{"formula": "corundum Al2O3", "case": "diffusion of the Zn_Al-V_Al complex, 4- charge state", "xc": "RPA+ on r²SCAN's orbitals", "remark": "The guest and the vacancy have formal charges of one sign, so they may repel, and be kept together only by the definition; this method missed its lab check", "E_mig for diffusion along [1 2 -1] [eV]": 2.52}
{"formula": "cuprite Cu2O", "sg": "Pn-3m", "case": "He_i diffusion, neutral charge state", "xc": "HSE", "migration barrier for 3D percolation [eV]": 0.02}
{"formula": "stannite-type Ag2FeS4Sn", "case": "Ag vacancy migration, ion charge: 1, path: the easiest", "xc": "r²SCAN on a learned potential's paths", "migration barrier [eV]": 0.45}
{"formula": "α-quartz GeO2", "case": "H_i diffusion, 1+ charge state", "xc": "CCSD(T) embedded in RPA+", "remark": "this method missed its lab check", "migration energy Em for 3D transport [eV]": 0.38}
{"formula": "4H-CSi", "case": "diffusion of the S_Si-V_Si complex, 2- charge state", "xc": "HSE", "remark": "this method missed its lab check", "migration barrier in the (0 0 1) plane [eV]": 4.64}
{"formula": "BaSr3Ti4O12", "sg": "P4/mmm", "case": "Ba migration by the vacancy mechanism, charge: 2, path: the easiest", "xc": "r²SCAN on a learned potential's paths", "migration barrier [eV]": 4.75}
{"formula": "TiO2", "sg": "P42/mnm", "case": "Li migration by the interstitial mechanism, rutile, charge +1", "xc": "r²SCAN", "remark": "The lowest form's or the saddle's largest moves, in the smaller cell and then in HSE06, add up to over 0.8 Å, so HSE06's value is less sure", "migration barrier height along [0 0 1] [eV]": 0.01, "three-dimensional diffusion barrier (upper limit) [eV]": 1.34}
{"formula": "monoclinic O2Zr", "case": "Cr_i diffusion, 3+ charge state, unpaired electrons: 3", "xc": "RPA+ on r²SCAN's orbitals", "remark": "this method missed its lab check", "E_mig for diffusion along [1 0 1] [eV]": 2.38}
{"formula": "rocksalt CTi", "sg": "Fm-3m", "case": "diffusion of the N_C-V_C complex", "xc": "r²SCAN", "migration barrier for 3D percolation [eV]": 3.94, "max. ETS over solute jumps [eV]": 3.94}
{"formula": "β-Ga2O3", "case": "He_i diffusion, neutral charge state", "xc": "CCSD(T) embedded in RPA+", "remark": "this method missed its lab check", "E_mig for diffusion along [0 1 0] [eV]": 0.61}
{"formula": "ordered zincblende Si0.5Ge0.5", "sg": "F-43m", "case": "Zn_i diffusion, neutral charge state", "xc": "HSE", "migration barrier for 3D percolation [eV]": 1.10}
{"formula": "zincblende CdTe", "sg": "F-43m", "case": "Mn_i diffusion, 2+ charge state, unpaired electrons: 5", "xc": "HSE", "remark": "The lowest form's or the saddle's largest moves, in the smaller cell and then in HSE06, add up to over 0.8 Å, so HSE06's value is less sure", "migration barrier for 3D percolation [eV]": 0.61}
{"formula": "diamond-cubic Ge", "case": "Ar_i diffusion, neutral charge state", "xc": "HSE", "migration energy Em for 3D transport [eV]": 1.33}
{"formula": "zincblende SeZn", "case": "diffusion of the Cl_Se-V_Se complex, 3+ charge state", "xc": "CCSD(T) embedded in RPA+", "remark": "The guest and the vacancy have formal charges of one sign, so they may repel, and be kept together only by the definition; this method missed its lab check", "migration energy Em for 3D transport [eV]": 1.45}
{"formula": "orthorhombic N2OSi2", "case": "interstitial vanadium diffusion, 2+ charge state, unpaired electrons: 3", "xc": "r²SCAN", "remark": "this method missed its lab check", "E_mig for diffusion along [0 0 1] [eV]": 0.70}
{"formula": "zincblende SZn", "case": "Mo_i diffusion, 3+ charge state, unpaired electrons: 3", "xc": "RPA+ on HSE06's orbitals", "remark": "this method missed its lab check", "migration energy Em for 3D transport [eV]": 1.50}
{"formula": "zincblende AsB", "sg": "F-43m", "case": "Ni_i diffusion, neutral charge state", "xc": "HSE", "migration barrier for 3D percolation [eV]": 1.09}
{"formula": "MgCN2", "sg": "R-3m", "case": "Mg migration by the interstitial mechanism, charge: 2, path: the easiest", "xc": "r²SCAN on a learned potential's paths", "migration barrier [eV]": 0.15}
{"formula": "alumotantite (AlO4Ta)", "case": "O vacancy migration, ion charge: -2, path: the easiest", "xc": "r²SCAN on a learned potential's paths", "migration barrier [eV]": 1.38}
{"formula": "fluorite-type CaF2", "sg": "Fm-3m", "case": "diffusion of the Cl_F-V_F complex, 1+ charge state", "xc": "r²SCAN", "migration barrier for 3D percolation [eV]": 0.49, "max. ETS over solute jumps [eV]": 0.16}
{"formula": "Si", "case": "As migration by the vacancy mechanism, diamond-cubic, on Si's site, paired with a vacancy of Si, charge 0, unpaired electrons: 1", "xc": "RPA+ on r²SCAN's orbitals", "remark": "The program warned of lost_moment; this method missed its lab check", "migration energy Em for 3D transport [eV]": 1.06}
{"formula": "orthorhombic K2S3", "sg": "Cmc21", "case": "K_i diffusion, ion charge: 1, path: the easiest", "xc": "r²SCAN+rVV10 on a learned potential's paths", "migration barrier [eV]": 0.25}
{"formula": "zincblende BN", "case": "Mg_i diffusion, 2+ charge state", "xc": "CCSD(T) embedded in RPA+", "remark": "this method missed its lab check", "migration energy Em for 3D transport [eV]": 1.46}
{"formula": "rocksalt MgO", "sg": "Fm-3m", "case": "diffusion of the Ni_Mg-V_Mg complex, 2- charge state, unpaired electrons: 2", "xc": "HSE", "migration barrier for 3D percolation [eV]": 1.99, "max. ETS over solute jumps [eV]": 1.99}
{"formula": "zincblende AlAs", "case": "Pd_i diffusion, neutral charge state", "xc": "r²SCAN", "remark": "The lowest form's or the saddle's largest moves, in the smaller cell and then in HSE06, add up to over 0.8 Å, so HSE06's value is less sure", "migration energy Em for 3D transport [eV]": 0.08}
{"formula": "ilmenite-type MgO3Ti", "case": "Mg vacancy migration, ion charge: 2, path: the easiest", "xc": "r²SCAN on a learned potential's paths", "migration barrier [eV]": 1.12}
{"formula": "rutile O2Sn", "sg": "P42/mnm", "case": "Ta_i diffusion, 5+ charge state", "xc": "r²SCAN", "remark": "r2SCAN's barrier changed by -0.42 eV from the smaller supercell to the larger, so it may not be converged in the cell's size; The lowest form's or the saddle's largest moves, in the smaller cell and then in HSE06, add up to over 0.8 Å, so HSE06's value is less sure", "migration barrier height along [1 0 0] [eV]": 1.14, "upper bound on the migration barrier in the (0 0 1) plane [eV]": 1.39, "three-dimensional diffusion barrier (upper limit) [eV]": 1.77}
{"formula": "bixbyite In2O3", "case": "Cu_i diffusion, 1+ charge state", "xc": "HSE", "remark": "this method missed its lab check", "migration energy Em for 3D transport [eV]": 0.30}
{"formula": "α-quartz O2Si", "case": "He_i diffusion, neutral charge state", "xc": "CCSD(T) embedded in RPA+", "remark": "this method missed its lab check", "E_mig for diffusion along [0 0 1] [eV]": 0.27}
{"formula": "zincblende TeZn", "case": "Mn_i diffusion, 2+ charge state, unpaired electrons: 5", "xc": "RPA+ on r²SCAN's orbitals", "remark": "this method missed its lab check", "migration energy Em for 3D transport [eV]": 0.57}
{"formula": "WC-type NTa", "sg": "P-6m2", "case": "diffusion of the Au_Ta-V_Ta complex", "xc": "r²SCAN", "migration barrier in the (0 0 1) plane [eV]": 3.10, "max. ETS over solute jumps [eV]": 2.05, "three-dimensional diffusion barrier (upper limit) [eV]": 4.25}
{"formula": "wurtzite GaN", "case": "Ru_i diffusion, 2+ charge state", "xc": "RPA+ on r²SCAN's orbitals", "remark": "At the highest saddle the closed shell isn't the lowest electronic state; If the spin changes on the way, to 2 unpaired electrons, the barrier in r2SCAN could be as low as 2.25 eV; If the spin changes on the way, to 2 unpaired electrons, the barrier in HSE06 could be as low as 2.46 eV; this method missed its lab check", "migration barrier in the (0 0 1) plane [eV]": 2.70}